Simulation summary

According to r2SCAN+rVV10, rhombohedral Ac2IrBr (actinium iridium bromide) (R-3m) has a formation enthalpy of -1.34 eV atom⁻¹.